First-principles data

amorphous 10:1:1 indium-gallium-zinc oxide, O atom (bonded to 1 In, 1 Ga and 1 Zn; 2.76 Å from the defect) at interstitial H (charge +1; as a hydroxyl; nearest metals In at 2.7 Å, In at 2.7 Å, In at 2.7 Å, In at 3.2 Å and In at 3.2 Å)
functional: LAK on r2SCAN geometries
remark: such values missed their lab check; a learned potential made the glass; the structure isn't a minimum in HSE06
quadrupole coupling C_Q of ¹⁷O: -3.95 MHz

insertion reaction GaF3 + GeH2 → Ga(GeH2F)F2 in the gas phase
functional: collision theory for hard spheres 5 Å across
remark: not checked against measurements; no saddle was found, and the real rate may be far lower; may be far slower at low pressure
log10 of an upper bound on the rate constant in cm³ molecule⁻¹ s⁻¹ (100 °C, high-pressure limit): -9.5
log10 of an upper bound on the rate constant in cm³ molecule⁻¹ s⁻¹ (200 °C, high-pressure limit): -9.4
log10 of an upper bound on the rate constant in cm³ molecule⁻¹ s⁻¹ (300 °C, high-pressure limit): -9.4
log10 of an upper bound on the rate constant in cm³ molecule⁻¹ s⁻¹ (400 °C, high-pressure limit): -9.4

cubic Y2O3 [Ia-3], Ca on Y's site next to interstitial H, charge -1, spin 1/2, on the Y site with 6 O at a mean 2.28 Å, about C1 symmetry, nucleus: O with 4 Y at 2.24 to 2.34 Å and 1 H at 2.54 Å, 2.54 Å from the atom with the most spin, mean of 2 alike
functional: r2SCAN on HSE06 geometries
remark: this charge is never the stable one
quadrupole coupling eQVzz/h of ¹⁷O: -0.87 MHz
net spin on the atom (in its Voronoi cell): 0.041 electrons

α-quartz SiO2 [P3221], vacancy of O next to interstitial H, net spin 1 μB at charge 0 and 0 μB at charge -1, in a metastable form at charge 0
functional: r2SCAN + one-dimensional multiphonon theory with HSE06 coupling
remark: one charge is never the lowest (negative U); one vibration describes it poorly; near or past the s-wave limit, so it only shows fast capture; such values missed their lab check badly, and real capture can be far faster
direct multiphonon capture cross-section at 300 K (electron capture at charge 0): 4.4e-13 cm²

Si, complex formed by platinum on a lattice site and sulfur on a lattice site (Pt_{Si}–S_{Si}), N↑ − N↓ equivalent to 1 μB at q = +1 and 2 μB at q = 0
functional: HSE06 hybrid DFT
remark: the spin is unsure
mass-weighted displacement ΔQ between the charge states (+1/0): 1.50 amu^½ Å
largest displacement of an atom between the charge states (+1/0): 0.10 Å

diamond (C), complex formed by aluminum on a lattice site and nitrogen on a lattice site (Al_{C}–N_{C}), charge -2, Cs symmetry, atom: the defect's N, with 2 C and 1 Al as neighbours
functional: r2SCAN meta-GGA
single-atom (Einstein) wavenumber (stiffest axis, with all other atoms held): 1177 cm-1
single-atom (Einstein) wavenumber (middle axis, with all other atoms held): 1085 cm-1
single-atom (Einstein) wavenumber (softest axis, with all other atoms held): 569 cm-1

m-HfO2, complex formed by nitrogen incorporated on the oxygen sublattice and niobium incorporated on the hafnium sublattice (N_{O}–Nb_{Hf}), most favourable atomic arrangement for each defect charge
functional: DD-r2SCAN
remark: not checked against measurements
relaxation volume (charge -1, Fermi level at the valence band top): 1.9 Å³
relaxation volume (charge -1, Fermi level at the conduction band bottom): 0.6 Å³

reactant complex of the gas-phase oxidative addition NbCp(CO)3 + H2O → NbHCp(OH)(CO)3, spin multiplicity 1
functional: r2SCAN-D4//ωB97X-D3(BJ)
remark: not checked against measurements
enthalpy at 298 K relative to the separated reactants: -85.1 kJ/mol

the aqueous cleavage of the Si-N bond of Si(SiH3)3-NHSiH3 (a cluster model of silicon-rich nitride) by water (helped by H3PO4), 3 further explicit waters, etchant at 1 mol/L, direct path with no adduct
functional: ωB97M-V/SMD//B3LYP-D4
remark: this method missed its lab check
Gibbs energy of the reactant complex relative to the separated reactants (25 °C): 34.7 kJ/mol
Gibbs energy of the transition state relative to the separated reactants (Si-O forms, Si-N breaks and H transfer, 25 °C): 39.5 kJ/mol
Gibbs energy of the product complex relative to the separated reactants (25 °C): -12.0 kJ/mol

BPSG (Si28B6P4O75 model, Si:B:P = 14:3:2), reaction P-O + CH3OH → P-OCH3 + H-O of one molecule with one P-O bond, at one 1.57 Å bond selected for low product energy, attacked P coordinated by 4 O, leaving O by 1 P and 1 Si, P–O–Si angle 151°
functional: r2SCAN on r2SCAN+rVV10 geometries
remark: not checked against measurements; the glass is a bond-switching model
energy of the molecule beside the bond before it reacts (relative to the free gas and the empty glass): -0.28 eV

Nb_Si defect 3.3 Å beneath the Ni/Si-terminated (010) surface of NiSi, crystal axes b, a, c in order of increasing length
functional: BEEF-vdW on rescaled rev-vdW-DF2 geometries
remark: the same calculation in rev-vdW-DF2 missed its lab check on pure metals
substitution energy (Nb taken from solid Nb, Si returned to solid Si): 1.19 eV
segregation energy (from the like site 5.0 Å deep, negative if this site is favored): -0.68 eV

(100)-oriented TiN with 8.4 × 10¹⁴ hydrogen atoms/cm² added to its bare surface, recoil ejection of TiH from the surface, outward-normal kick to TiH (4× Ti-N, 1× Ti-H surface bonds, Ti at −2.78 Å relative to the highest atom), 0.71 nm² cell area, 0 K, one trajectory, 8.8 eV recoil
functional: r2SCAN molecular dynamics
magnetic moment within the TiH's atomic spheres (at 8.8 fs): 0.00 μB
magnetic moment within the TiH's atomic spheres (at 19.1 fs): 0.98 μB
magnetic moment within the TiH's atomic spheres (at 29.49 fs): 1.40 μB
magnetic moment within the TiH's atomic spheres (at 42.99 fs): 1.72 μB
magnetic moment within the TiH's atomic spheres (at 60.99 fs): 1.98 μB
magnetic moment within the TiH's atomic spheres (at 81.99 fs): 2.05 μB